DFT results

formula & case & functional & remark & enthalpy of reaction at 298 K [eV] \\
\hline
reaction Ru(cod)(CO)3(g) + 19 O3(g) → Ru(s) + 11 CO2(g) + 6 H2(g) + 19 O2(g) & cod: 1,5-cyclooctadiene & ωB97M(2) with measured sublimation enthalpies & the same calculation in ωB97M-V missed its lab check & -75.02 \\
reaction Ir(EtCp)(chd)(g) + 69/2 N2O(g) → Ir(s) + 13 CO2(g) + 69/2 N2(g) + 17/2 H2O(g) & chd: 1,3-cyclohexadiene & ωB97M(2) with measured sublimation enthalpies & the same calculation in ωB97M-V missed its lab check & -104.74 \\
reaction 5 Al(CH3CH(CH2)CH3)3(g) + 2 Ni(CH2CHCH2)2(g) → Ni2Al3(s) + 2 Al(CH3CH(CH2)CH3)2(CH2CHCH2)(g) + 11 CH3C(CH2)CH3(g) + 2 CH3CCH(g) + 13/2 H2(g) & - & ωB97M-V with measured sublimation enthalpies and rev-vdW-DF2's formation energy of the solid & this method missed its lab check & 4.40 \\
reaction Mo(PhEt)2(g) → Mo(s) + 3/2 cyclo[C(CHCH2)CHCHCHCHCH](g) + 2 C2H4(g) & PhEt: ethylbenzene & CCSD(T) with measured sublimation enthalpies & - & 1.34 \\
the reaction 31 NiCp(NO)(g) + 6 Si2Cl6(g) + 67/2 H2(g) → Ni31Si12(s) + 31 CpH(g) + 31 NO(g) + 36 HCl(g) & - & ωB97M(2) with measured sublimation enthalpies and rev-vdW-DF2's formation energy of the solid & the same calculation in ωB97M-V missed its lab check & 43.67 \\
reaction 3 MoH2Cp2(g) + SiH3CH3(g) → Mo3Si(s) + 31/5 CpH(g) + 12/5 H2(g) & - & ωB97M(2) with measured sublimation enthalpies and rev-vdW-DF2's formation energy of the solid & the same calculation in ωB97M-V missed its lab check & 0.31 \\
reaction Ti(CH3)Cl3(g) + 2 SiCl4(g) + 6 H2(g) → TiSi2(s) + CH4(g) + 11 HCl(g) & - & ωB97M-V with measured sublimation enthalpies and rev-vdW-DF2's formation energy of the solid & this method missed its lab check & 6.52 \\
reaction RhCp(CO)2(g) + 2 Al(CH3)2Cl(g) → RhAl(s) + Al(CH3)Cl2(g) + CpH(g) + 3/2 C2H2(g) + 2 CO(g) + 5/2 H2(g) & - & ωB97M-V with measured sublimation enthalpies and rev-vdW-DF2's formation energy of the solid & this method missed its lab check & 2.81 \\
reaction 3 Rh(CH2CHCH2)(CO)2(g) + 2 Si2H6(g) → Rh3Si4(s) + 3 CH3CHCH2(g) + 6 CO(g) + 9/2 H2(g) & - & ωB97M-V with measured sublimation enthalpies and rev-vdW-DF2's formation energy of the solid & this method missed its lab check & -7.26 \\
reaction MoCl5(g) + 13/4 SiH2I2(g) → MoSi2(s) + 5/4 SiCl4(g) + 13/2 HI(g) & - & ωB97M(2) with measured sublimation enthalpies and rev-vdW-DF2's formation energy of the solid & the same calculation in ωB97M-V missed its lab check & -2.13 \\
reaction Pt(CH3)2(cod)(g) + SiH3CH3(g) → PtSi(s) + 11/2 C2H2(g) + 13/2 H2(g) & cod: 1,5-cyclooctadiene & ωB97M(2) with measured sublimation enthalpies and rev-vdW-DF2's formation energy of the solid & the same calculation in ωB97M-V missed its lab check & 11.40 \\
the reaction AlH3(N(CH3)3)(g) + 1/2 [RhCl3]2(g) → Rh(s) + AlCl3(g) + N(CH3)3(g) + 3/2 H2(g) & - & ωB97M-V with measured sublimation enthalpies & this method missed its lab check & -5.58 \\